DFT results

- Cr<sub>5</sub>Ge<sub>3</sub> [#140]: r2SCAN meta-GGA maximum integrated spin magnetization within an atomic sphere 3.04 μB, avg. spin splitting (VBM − 1 eV to VBM) 0.020 eV, mean spin splitting ⟨ΔE<sub>s</sub>⟩ of the empty bands (lowest 1 eV) 0.017 eV, maximal spin polarization P of the charge current 0.0 %
- BCo<sub>2</sub>IrSc [#123]: r2SCAN meta-GGA maximum integrated spin magnetization within an atomic sphere 1.27 μB, stabilization energy of the best altermagnetic state over the best competing magnetic state -141 meV per magnetic atom
- Cr<sub>3</sub>Ir<sub>2</sub>Rh [#74]: r2SCAN meta-GGA maximum integrated spin magnetization within an atomic sphere 2.74 μB, stabilization energy of the best altermagnetic state over the best competing magnetic state -101 meV per magnetic atom
- CeScTe<sub>4</sub>Tl<sub>2</sub> [#10]: r²SCAN+rVV10 maximum integrated spin magnetization within an atomic sphere 1.05 μB
- CaAuF6 [P-1]: r2SCAN meta-GGA maximum integrated spin magnetization within an atomic sphere 0.37 μB
- Cl<sub>4</sub>F<sub>2</sub>OsRb<sub>2</sub> [#139]: r²SCAN+rVV10 maximum integrated spin magnetization within an atomic sphere 0.95 μB
- Br<sub>6</sub>CrCs<sub>2</sub>K [#225]: r²SCAN+U+rVV10 maximum integrated spin magnetization within an atomic sphere 2.89 μB
- O<sub>6</sub>PtRuSr<sub>2</sub> [#12]: r2SCAN meta-GGA maximum integrated spin magnetization within an atomic sphere 1.27 μB
- Br<sub>4</sub>GdH<sub>2</sub>Sc [#187]: r²SCAN+rVV10 maximum integrated spin magnetization within an atomic sphere 6.82 μB
- Ca2CoVO6 [P21/m]: r²SCAN+U maximum integrated spin magnetization within an atomic sphere 2.91 μB, stabilization energy of the best altermagnetic state over the best competing magnetic state -19 meV per magnetic atom
- NpRb<sub>3</sub>Se<sub>6</sub>Sr<sub>2</sub> [#12]: r²SCAN+rVV10 maximum integrated spin magnetization within an atomic sphere 2.67 μB
- CsTc2F11 [Ibam]: r2SCAN meta-GGA maximum integrated spin magnetization within an atomic sphere 1.05 μB, stabilization energy of the best altermagnetic state over the best competing magnetic state -20 meV per magnetic atom
- Br<sub>4</sub>CuKTl [#2]: r²SCAN+U+rVV10 maximum integrated spin magnetization within an atomic sphere 0.43 μB
- Cr5S4 [I4/m]: r2SCAN meta-GGA maximum integrated spin magnetization within an atomic sphere 3.23 μB
- CCrInMn [#164]: r2SCAN meta-GGA maximum integrated spin magnetization within an atomic sphere 2.57 μB
- ZnCoF5 [P-1]: r²SCAN+U maximum integrated spin magnetization within an atomic sphere 3.11 μB
- AuSn<sub>2</sub>Ti<sub>8</sub> [#12]: r2SCAN meta-GGA maximum integrated spin magnetization within an atomic sphere 0.90 μB
- MnPd4Sn [C2/m]: r2SCAN meta-GGA maximum integrated spin magnetization within an atomic sphere 4.15 μB
- MnV3O9 [C2/c]: r²SCAN+U maximum integrated spin magnetization within an atomic sphere 3.29 μB, stabilization energy of the best altermagnetic state over the best competing magnetic state -8.6 meV per magnetic atom
- UNi4Sn [F-43m]: r2SCAN meta-GGA maximum integrated spin magnetization within an atomic sphere 1.72 μB
- Al<sub>3</sub>C<sub>4</sub>U<sub>2</sub> [#194]: r2SCAN meta-GGA maximum integrated spin magnetization within an atomic sphere 1.55 μB, stabilization energy of the best altermagnetic state over the best competing magnetic state -46 meV per magnetic atom
- Nb<sub>5</sub>Ti<sub>5</sub>V<sub>2</sub> [#12]: r2SCAN meta-GGA maximum integrated spin magnetization within an atomic sphere 1.98 μB
- Al<sub>2</sub>FeMn [#25]: r2SCAN meta-GGA maximum integrated spin magnetization within an atomic sphere 3.11 μB
- AgI<sub>4</sub>MnO<sub>12</sub> [#2]: r²SCAN+rVV10 maximum integrated spin magnetization within an atomic sphere 3.25 μB
- CoGaSc<sub>3</sub> [#69]: r2SCAN meta-GGA maximum integrated spin magnetization within an atomic sphere 0.93 μB
- Al<sub>2</sub>Ni<sub>3</sub>V [#123]: r2SCAN meta-GGA maximum integrated spin magnetization within an atomic sphere 1.29 μB
- CsCeGeTe3 [Cmcm]: r²SCAN+rVV10 maximum integrated spin magnetization within an atomic sphere 1.06 μB, stabilization energy of the best altermagnetic state over the best competing magnetic state -0.7 meV per magnetic atom
- Mn4PdS8 [C2/m]: r2SCAN meta-GGA maximum integrated spin magnetization within an atomic sphere 3.36 μB
- ClCs<sub>3</sub>O<sub>14</sub>Te<sub>2</sub>V<sub>4</sub> [#58]: r²SCAN+U maximum integrated spin magnetization within an atomic sphere 0.67 μB, stabilization energy of the best altermagnetic state over the best competing magnetic state -4.1 meV per magnetic atom
- V3S4 [P63/m]: r2SCAN meta-GGA maximum integrated spin magnetization within an atomic sphere 1.71 μB
- Co<sub>2</sub>O<sub>12</sub>S<sub>3</sub> [#167]: r²SCAN+U maximum integrated spin magnetization within an atomic sphere 3.07 μB, stabilization energy of the best altermagnetic state over the best competing magnetic state -1.9 meV per magnetic atom
- Ti6PdBi2 [P-62m]: r2SCAN meta-GGA maximum integrated spin magnetization within an atomic sphere 0.76 μB